Computed values

Y3BiSe6 (space group P2_1/m) by r²SCAN+rVV10 => heat of formation -1.73 eV atom⁻¹
Ca4Zn3F14 (space group P-62m) by r2SCAN => heat of formation -3.49 eV atom⁻¹
La6Ge2BiSe3 (space group C2/m) by r²SCAN+rVV10 => heat of formation -1.72 eV atom⁻¹
K2Pb3(CO3)3F2 (space group P6_3/mmc) by r²SCAN+rVV10 => heat of formation -1.86 eV atom⁻¹
RbCuCdO2 (space group P2/c) by r2SCAN => heat of formation -1.09 eV atom⁻¹
Y3CuSnSe7 (space group P63) by r2SCAN => heat of formation -1.49 eV atom⁻¹
Ba4ONF2 (space group P2/m) by r2SCAN => heat of formation -2.41 eV atom⁻¹
ErGa (space group Cmcm) by r2SCAN => heat of formation -0.74 eV atom⁻¹